Compound & Space group & System & Functional & BE relative to E$_{F}$ [eV] & XPS binding energy shift [eV] & Initial-state contribution to the core-level shift [eV] & Final-state contribution to the CLS [eV] \\
\hline
C1 N7 Ti8 & Fm$\bar{3}$m & N 1s XPS peak, reference: TiN, in space group 225 & r²SCAN & 397.07 & -0.10 & -0.08 & -0.03 \\
Sr2PtGe3 & Fmmm & Sr 3d core level, reference: strontium, in space group 225 & r²SCAN & 133.05 & -1.15 & -1.48 & 0.33 \\